Simulation summary

the gas-phase protolysis Al(C2H5)3 + HCl → Al(C2H5)2Cl + C2H6 was studied in transition-state theory with Eckart tunneling on ωB97M-V//ωB97X-D3(BJ) (remark: this method missed its lab check on rates; overstated, as the saddle lies below the reactants), where its log10 of the ratio of reaction rate to collision rate at 100 °C in the high-pressure limit equals -3.3, its log10 of the ratio of reaction rate to collision rate at 200 °C in the high-pressure limit equals -3.4, its log10 of the ratio of reaction rate to collision rate at 300 °C in the high-pressure limit equals -3.5 and its log10 of the ratio of reaction rate to collision rate at 400 °C in the high-pressure limit equals -3.5.

Within transition-state theory on rev-vdW-DF2//r2SCAN+rVV10, the reaction [C4H12NSi]* + Mo(C6H6)2 → [C4H12NSi]Mo(C6H6)* + C6H6 at a full inhibitor layer of bis(dimethylamino)dimethylsilane (bound by SiMe2(NMe2)2 + H* → SiC4H12N* + C2H7N; 1.8 per nm²) on a-Al2O3 slab with 7.2 surface OH per nm² (supercell area 1.11 nm², p_gas = 10 Pa) (remark: not checked against measurements; a structure isn't fully relaxed; from a constrained structure, not a true saddle; one patch of a glass that a learned potential made; the slab has a lower form; the true top may be higher; with estimated vibrations) is found to have a log10 of the reactive sticking probability at 250 °C of -20.9.

The reaction O-H* + Ru(EtCp)2 → O-Ru(EtCp)* + EtCpH (Ru(EtCp)2 = bis(ethylcyclopentadienyl)ruthenium) at a full inhibitor layer of butanethiol (bound by BuSH + OH* → C4H9S* + H2O; 3.1 per nm²), less one molecule per cell, on a-Ta2O5 slab with 4.7 surface OH per nm² (supercell area 1.27 nm², p_gas = 10 Pa) was studied in transition-state theory on ωB97M-V//r2SCAN+rVV10 (remark: not checked against measurements; no saddle was found; one patch of a glass that a learned potential made; the products lie above the transition state; the slab has a lower form; with estimated vibrations), where its log10 of the reactive sticking probability at 250 °C equals -9.8.

The reaction Ru(dmbd)(CO)3 → Ru(dmbd)(CO)2* + CO* (Ru(dmbd)(CO)3 = tricarbonyl(2,3-dimethylbutadiene)ruthenium) at a full inhibitor layer of acetic acid (bound by AcOH → C2H3O2* + ½ H2; 5.6 per nm²) on clean TiN(100) (supercell area 1.78 nm², p_gas = 10 Pa) was studied in transition-state theory on r2SCAN+rVV10 (remark: not checked against measurements; from a constrained structure, not a true saddle; with estimated vibrations), where its log10 of the reactive sticking probability at 250 °C equals -34.6.

the gas-phase reaction CH3CH2OH + SiH(OSiH3)3 → H2 + Si(OSiH3)3(OCH2CH3) (second reactant: a molecular model of a hydride; surface modeled: silica) was studied in transition-state theory with Eckart tunneling on ωB97M-V//ωB97X-D3(BJ) (remark: not checked against measurements), where its log10 of the ratio of reaction rate to collision rate at 100 °C in the high-pressure limit equals -21.2, its log10 of the ratio of reaction rate to collision rate at 200 °C in the high-pressure limit equals -18.1, its log10 of the ratio of reaction rate to collision rate at 300 °C in the high-pressure limit equals -16.0 and its log10 of the ratio of reaction rate to collision rate at 400 °C in the high-pressure limit equals -14.5.

Within transition-state theory with Eckart tunneling on ωB97M-V//ωB97X-D3(BJ), the gas-phase reaction Si(CH3)2(N(CH3)2)2 + cyclo[OSiH2OSiH2OSiH2] → Si(CH3)2(N(CH3)2)(OSiH2OSiH2OSiH2N(CH3)2) (second reactant: a molecular model of a siloxane ring of three Si; surface modeled: silica) (remark: not checked against measurements) is found to have a log10 of the ratio of reaction rate to collision rate at 100 °C in the high-pressure limit of -16.6, a log10 of the ratio of reaction rate to collision rate at 200 °C in the high-pressure limit of -14.8, a log10 of the ratio of reaction rate to collision rate at 300 °C in the high-pressure limit of -13.6 and a log10 of the ratio of reaction rate to collision rate at 400 °C in the high-pressure limit of -12.7.

The reaction [C4H10N]* + MoCl5 → Cl* + [C4H10N]MoCl4 at a full inhibitor layer of butylamine (bound by BuNH2 → C4H10N* + ½ H2; 6.1 per nm²) on pristine W(110) (supercell area 1.48 nm², p_gas = 10 Pa) was studied in transition-state theory on optB88-vdW//r2SCAN+rVV10 (remark: not checked against measurements; each molecule is taken to wait as the bound ion; from a constrained structure, not a true saddle; the top may be a constrained point on the way into the layer; with estimated vibrations), where its log10 of the reactive sticking probability at 400 °C equals -9.5.

Within transition-state theory with Eckart tunneling on ωB97M-V//ωB97X-D3(BJ), gas-phase ligand exchange between Al(C2H5)3 and SiH2Cl2 to form Al(C2H5)2Cl and SiH2ClCH2CH3 (remark: not checked against measurements) is found to have a log10 of the ratio of reaction rate to collision rate at 100 °C in the high-pressure limit of -13.3, a log10 of the ratio of reaction rate to collision rate at 200 °C in the high-pressure limit of -11.9, a log10 of the ratio of reaction rate to collision rate at 300 °C in the high-pressure limit of -10.9 and a log10 of the ratio of reaction rate to collision rate at 400 °C in the high-pressure limit of -10.2.

Within transition-state theory with Eckart tunneling on ωB97M-V//ωB97X-D3(BJ), gas-phase ligand exchange between SiH2Cl2 and AlCl3 to form SiHCl3 and AlHCl2 (remark: not checked against measurements) is found to have a log10 of the ratio of reaction rate to collision rate at 100 °C in the high-pressure limit of -14.7, a log10 of the ratio of reaction rate to collision rate at 200 °C in the high-pressure limit of -12.8, a log10 of the ratio of reaction rate to collision rate at 300 °C in the high-pressure limit of -11.6 and a log10 of the ratio of reaction rate to collision rate at 400 °C in the high-pressure limit of -10.7.

The reaction OH* + nPrCOOH → C4H7O2* + H2O (nPrCOOH = butanoic acid) on a-HfO2 slab with 6.7 surface OH per nm² (supercell area 1.19 nm², p_gas = 10 Pa) was studied in transition-state theory on r2SCAN+rVV10 (remark: this method missed its lab check on sticking probabilities; an upper limit; no saddle was found; one patch of a glass that a learned potential made; with estimated vibrations), where its log10 of the reactive sticking probability at 250 °C equals 0.0.

the gas-phase formation of Ir(NH2NH)F5 and HF from IrF6 and N2H4 by protonolysis was studied in transition-state theory with Eckart tunneling on ωB97M-V//ωB97X-D3(BJ) (remark: this method missed its lab check on rates; in ωB97M-V at 300 °C it's limited by collisions, so only an upper bound; spin-contaminated; one step's saddle wasn't found in DFT; needs a change of spin, so may be far slower; overstated, as the saddle lies below the reactants; strong spin-orbit coupling is left out), where its log10 of the reaction probability per collision (100 °C, doublet path, high-pressure limit) equals 0.0, its log10 of the reaction probability per collision (200 °C, doublet path, high-pressure limit) equals 0.0, its log10 of the reaction probability per collision (300 °C, doublet path, high-pressure limit) equals 0.0 and its log10 of the reaction probability per collision (400 °C, doublet path, high-pressure limit) equals 0.0.

Within transition-state theory with Eckart tunneling on ωB97M-V//ωB97X-D3(BJ), the abstraction ZnCl2(g) + SiH3(g) → ZnCl(g) + SiH3Cl(g) is found to have a log10 of the ratio of reaction rate to collision rate at 100 °C in the high-pressure limit of -4.2, a log10 of the ratio of reaction rate to collision rate at 200 °C in the high-pressure limit of -4.0, a log10 of the ratio of reaction rate to collision rate at 300 °C in the high-pressure limit of -3.8 and a log10 of the ratio of reaction rate to collision rate at 400 °C in the high-pressure limit of -3.7.

The reaction [C2H5O]* + Hf(NMe2)4 → NMe2* + [C2H5O]Hf(NMe2)3 (Hf(NMe2)4 = tetrakis(dimethylamido)hafnium) at a full inhibitor layer of ethanol (bound by EtOH + OH* → C2H5O* + H2O; 4.1 per nm²) on amorphous TiO2 with 4.1 OH per nm² (1.46 nm² cell, gas at 10 Pa) was studied in transition-state theory on optB88-vdW//r2SCAN+rVV10 (remark: not checked against measurements; no saddle was found; one patch of a glass that a learned potential made; the products lie above the transition state; with estimated vibrations), where its log10 of the reactive sticking probability at 250 °C equals -0.4.

Within transition-state theory with Eckart tunneling on ωB97M-V//ωB97X-D3(BJ), the gas-phase reaction MoF6 + cyclo[NHSiH2NHSiH2] → Mo(NHSiH2NHSiH2F)F5 (second reactant: a molecular model of a silazane ring of two Si; surface modeled: silicon nitride) (remark: not checked against measurements; a structure keeps a stray imaginary mode; overstated, as the saddle lies below the reactants) is found to have a log10 of the ratio of reaction rate to collision rate at 100 °C in the high-pressure limit of -3.6, a log10 of the ratio of reaction rate to collision rate at 200 °C in the high-pressure limit of -4.1, a log10 of the ratio of reaction rate to collision rate at 300 °C in the high-pressure limit of -4.4 and a log10 of the ratio of reaction rate to collision rate at 400 °C in the high-pressure limit of -4.6.

Within transition-state theory with Eckart tunneling on ωB97M-V//ωB97X-D3(BJ), the gas-phase reaction MoO2Br2 + Si(OH)2(OSiH3)2 → MoO(OSi(OH)(OSiH3)2)(OH)Br2 (second reactant: a molecular model of a geminal silanol; surface modeled: silica) (remark: not checked against measurements) is found to have a log10 of the ratio of reaction rate to collision rate at 100 °C in the high-pressure limit of -16.2, a log10 of the ratio of reaction rate to collision rate at 200 °C in the high-pressure limit of -14.6, a log10 of the ratio of reaction rate to collision rate at 300 °C in the high-pressure limit of -13.5 and a log10 of the ratio of reaction rate to collision rate at 400 °C in the high-pressure limit of -12.7.

Within transition-state theory on r2SCAN+rVV10, the reaction MoF6 → MoF5* + F* on native oxide of Co metal (wurtzite CoO(0001) model, 5.7 bridging OH groups per nm²) (supercell area 1.40 nm², p_gas = 10 Pa) (remark: this method missed its lab check on sticking probabilities; a higher saddle may lie on the way; a lower path may exist; other bonds change too; the saddle may be that of another motion) is found to have a log10 of the reactive sticking probability at 250 °C of 0.0.

the gas-phase ligand exchange MoO2Br2 + Al(CH3)3 → MoO2(CH3)Br + Al(CH3)2Br was studied in transition-state theory with Eckart tunneling on ωB97M-V//ωB97X-D3(BJ) (remark: not checked against measurements; overstated, as the saddle lies below the reactants), where its log10 of the ratio of reaction rate to collision rate at 100 °C in the high-pressure limit equals -2.0, its log10 of the ratio of reaction rate to collision rate at 200 °C in the high-pressure limit equals -2.9, its log10 of the ratio of reaction rate to collision rate at 300 °C in the high-pressure limit equals -3.4 and its log10 of the ratio of reaction rate to collision rate at 400 °C in the high-pressure limit equals -3.7.

the reaction in which gaseous TiI4 and Al(N(CH3)2)3 swap ligands to produce gaseous Ti(N(CH3)2)I3 and Al(N(CH3)2)2I was studied in transition-state theory with Eckart tunneling on ωB97M-V//ωB97X-D3(BJ) (remark: not checked against measurements; part of the path wasn't followed, so the barrier may be higher; overstated, as the saddle lies below the reactants), where its log10 of the ratio of reaction rate to collision rate at 100 °C in the high-pressure limit equals -3.9, its log10 of the ratio of reaction rate to collision rate at 200 °C in the high-pressure limit equals -4.4, its log10 of the ratio of reaction rate to collision rate at 300 °C in the high-pressure limit equals -4.7 and its log10 of the ratio of reaction rate to collision rate at 400 °C in the high-pressure limit equals -4.9.

Within transition-state theory with Eckart tunneling on ωB97M-V//ωB97X-D3(BJ), the gas-phase reaction Ru(C2H5)Cp(CO)2 + Si(NH2)4 → Ru(NH2)Cp(CO)2 + Si(NH2)3(CH2CH3) (second reactant: a molecular model of an amino group; surface modeled: silicon nitride) (remark: not checked against measurements; another of the model's groups binds in the highest saddle, which may lie too low; part of the path wasn't followed, so the barrier may be higher) is found to have a log10 of the ratio of reaction rate to collision rate at 100 °C in the high-pressure limit of -38.5, a log10 of the ratio of reaction rate to collision rate at 200 °C in the high-pressure limit of -32.0, a log10 of the ratio of reaction rate to collision rate at 300 °C in the high-pressure limit of -27.8 and a log10 of the ratio of reaction rate to collision rate at 400 °C in the high-pressure limit of -24.8.

Within transition-state theory with Eckart tunneling on ωB97M-V//ωB97X-D3(BJ), gas-phase ligand exchange between GeCl4 and SiH(CH3)3 to form GeHCl3 and SiCl(CH3)3 (remark: not checked against measurements) is found to have a log10 of the ratio of reaction rate to collision rate at 100 °C in the high-pressure limit of -24.9, a log10 of the ratio of reaction rate to collision rate at 200 °C in the high-pressure limit of -20.7, a log10 of the ratio of reaction rate to collision rate at 300 °C in the high-pressure limit of -17.9 and a log10 of the ratio of reaction rate to collision rate at 400 °C in the high-pressure limit of -16.0.

Within transition-state theory on rev-vdW-DF2//r2SCAN+rVV10, the reaction O-H* + Hf(NMe2)4 → O-Hf(NMe2)3* + HNMe2 (with further changes of bonds; Hf(NMe2)4 = tetrakis(dimethylamido)hafnium) on 4H-SiC(0001), with one OH on each top Si atom (0.98 nm² cell, gas at 10 Pa) (remark: this method missed its lab check on sticking probabilities; no saddle was found; on the hexagonally stacked one of this polytype's two terraces) is found to have a log10 of the reactive sticking probability at 250 °C of -3.1.

the gas-phase reaction WCl5 + SiF(OH)(OSiH3)2 → W(OSiF(OSiH3)2)Cl4 + HCl (second reactant: a molecular model of a silanol beside a fluoride; surface modeled: silica) was studied in transition-state theory with Eckart tunneling on ωB97M-V//ωB97X-D3(BJ) (remark: not checked against measurements; overstated, as the saddle lies below the reactants; strong spin-orbit coupling is left out), where its log10 of the ratio of reaction rate to collision rate at 100 °C in the high-pressure limit equals -6.4, its log10 of the ratio of reaction rate to collision rate at 200 °C in the high-pressure limit equals -6.6, its log10 of the ratio of reaction rate to collision rate at 300 °C in the high-pressure limit equals -6.7 and its log10 of the ratio of reaction rate to collision rate at 400 °C in the high-pressure limit equals -6.7.

the gas-phase reaction MoH2Cp2 + SiF(OSiH3)3 → MoHCp2F + SiH(OSiH3)3 (second reactant: a molecular model of a fluoride; surface modeled: silica) was studied in transition-state theory with Eckart tunneling on ωB97M-V//ωB97X-D3(BJ) (remark: not checked against measurements), where its log10 of the ratio of reaction rate to collision rate at 100 °C in the high-pressure limit equals -32.0, its log10 of the ratio of reaction rate to collision rate at 200 °C in the high-pressure limit equals -26.7, its log10 of the ratio of reaction rate to collision rate at 300 °C in the high-pressure limit equals -23.3 and its log10 of the ratio of reaction rate to collision rate at 400 °C in the high-pressure limit equals -20.8.

Within transition-state theory on rev-vdW-DF2//r2SCAN+rVV10, the reaction MoOF4 → MoOF3* + F* on pristine Mo(110) (supercell area 1.12 nm², p_gas = 10 Pa) (remark: this method missed its lab check on sticking probabilities; an upper limit; no saddle was found) is found to have a log10 of the reactive sticking probability at 250 °C of 0.0.

the gas-phase ligand exchange CrO2Cl2 + Al(CH3)3 → CrO2(CH3)Cl + Al(CH3)2Cl was studied in transition-state theory with Eckart tunneling on ωB97M-V//ωB97X-D3(BJ) (remark: not checked against measurements), where its log10 of the ratio of reaction rate to collision rate at 100 °C in the high-pressure limit equals -7.9, its log10 of the ratio of reaction rate to collision rate at 200 °C in the high-pressure limit equals -7.5, its log10 of the ratio of reaction rate to collision rate at 300 °C in the high-pressure limit equals -7.3 and its log10 of the ratio of reaction rate to collision rate at 400 °C in the high-pressure limit equals -7.1.

the abstraction HfF4(g) + CH3(g) → HfF3(g) + CH3F(g) was studied in transition-state theory with Eckart tunneling on ωB97M-V//ωB97X-D3(BJ) (remark: not checked against measurements; strong spin-orbit coupling is left out), where its log10 of the ratio of reaction rate to collision rate at 100 °C in the high-pressure limit equals -32.2, its log10 of the ratio of reaction rate to collision rate at 200 °C in the high-pressure limit equals -26.0, its log10 of the ratio of reaction rate to collision rate at 300 °C in the high-pressure limit equals -22.0 and its log10 of the ratio of reaction rate to collision rate at 400 °C in the high-pressure limit equals -19.1.

the gas-phase reaction MoO2Br2 + Si(OSiH3)3 → MoO2Br + SiBr(OSiH3)3 (second reactant: a molecular model of an E′ centre, which is a threefold Si with an unpaired electron; surface modeled: silica) was studied in transition-state theory with Eckart tunneling on ωB97M-V//ωB97X-D3(BJ) (remark: not checked against measurements; the pair has a much lower bound form, so the molecule may stay on the site instead; part of the path wasn't followed, so the barrier may be higher; overstated, as the saddle lies below the reactants; another path may be far faster), where its log10 of the ratio of reaction rate to collision rate at 100 °C in the high-pressure limit equals -6.1, its log10 of the ratio of reaction rate to collision rate at 200 °C in the high-pressure limit equals -6.3, its log10 of the ratio of reaction rate to collision rate at 300 °C in the high-pressure limit equals -6.4 and its log10 of the ratio of reaction rate to collision rate at 400 °C in the high-pressure limit equals -6.4.

Within transition-state theory with Eckart tunneling on ωB97M-V//ωB97X-D3(BJ), the gas-phase protolysis Pt(CH3)2(cod) + HCl → Pt(CH3)(cod)Cl + CH4 (cod: 1,5-cyclooctadiene) (remark: this method missed its lab check on rates) is found to have a log10 of the ratio of reaction rate to collision rate at 100 °C in the high-pressure limit of -10.8, a log10 of the ratio of reaction rate to collision rate at 200 °C in the high-pressure limit of -9.5, a log10 of the ratio of reaction rate to collision rate at 300 °C in the high-pressure limit of -8.6 and a log10 of the ratio of reaction rate to collision rate at 400 °C in the high-pressure limit of -8.0.

Within transition-state theory with Eckart tunneling on ωB97M-V//ωB97X-D3(BJ) (ωB97X-V for some structures), the gas-phase reaction MoOCl4 + SiH(OSiH3)3 → MoO(Si(OSiH3)3)Cl3 + HCl (second reactant: a molecular model of a hydride; surface modeled: silica) (remark: not checked against measurements) is found to have a log10 of the ratio of reaction rate to collision rate at 100 °C in the high-pressure limit of -20.3, a log10 of the ratio of reaction rate to collision rate at 200 °C in the high-pressure limit of -17.2, a log10 of the ratio of reaction rate to collision rate at 300 °C in the high-pressure limit of -15.2 and a log10 of the ratio of reaction rate to collision rate at 400 °C in the high-pressure limit of -13.7.

Within transition-state theory with Eckart tunneling on ωB97M-V//ωB97X-D3(BJ), B(CH3)3 + SiH4 → CH3B(CH3)SiH3 + CH4 (silylation, gas phase) (remark: not checked against measurements) is found to have a log10 of the ratio of reaction rate to collision rate at 100 °C in the high-pressure limit of -22.9, a log10 of the ratio of reaction rate to collision rate at 200 °C in the high-pressure limit of -18.9, a log10 of the ratio of reaction rate to collision rate at 300 °C in the high-pressure limit of -16.3 and a log10 of the ratio of reaction rate to collision rate at 400 °C in the high-pressure limit of -14.4.

Within transition-state theory on r2SCAN+rVV10, the reaction Mo(PhEt)2 → Mo(PhEt)* + PhEt (with further changes of bonds; Mo(PhEt)2 = bis(ethylbenzene)molybdenum) on H-terminated Si(100)-(2×1), one H per surface dimer atom (supercell area 1.18 nm², p_gas = 10 Pa) (remark: this method missed its lab check on sticking probabilities; a lower path may exist; a structure isn't fully relaxed; from a constrained structure, not a true saddle; with estimated vibrations) is found to have a log10 of the reactive sticking probability at 250 °C of -19.6.

Within transition-state theory with Eckart tunneling on ωB97M-V//ωB97X-D3(BJ), the gas-phase ligand exchange Cu(hfac)(vtms) + AlH3 → CuH(vtms) + AlH2(hfac) (hfac: hexafluoroacetylacetonate, vtms: vinyltrimethylsilane, SiC5H12) (remark: not checked against measurements; in ωB97M-V at 300 °C it's limited by collisions, so only an upper bound; overstated, as the saddle lies below the reactants) is found to have a log10 of the ratio of reaction rate to collision rate at 100 °C in the high-pressure limit of 0.0, a log10 of the ratio of reaction rate to collision rate at 200 °C in the high-pressure limit of 0.0, a log10 of the ratio of reaction rate to collision rate at 300 °C in the high-pressure limit of 0.0 and a log10 of the ratio of reaction rate to collision rate at 400 °C in the high-pressure limit of 0.0.